DFT results

With r²SCAN+U, we obtain for KSrMnO$_{4}$ [P2$_{1}$2$_{1}$2$_{1}$, no. 19] a bulk modulus of 63 GPa.
With r²SCAN, we obtain for Sr$_{2}$YTaO$_{6}$ [I4/m, no. 87] an elongation of the equilibrium shape of 1.104, a flatness of the equilibrium shape of 1, a share of the equilibrium shape on its main form of face of 31 %, a mean surface energy of the equilibrium shape of 1.26 J/m², a formation energy of a 5 nm particle of -3.311 eV per atom and a sphericity of the equilibrium shape of 0.93.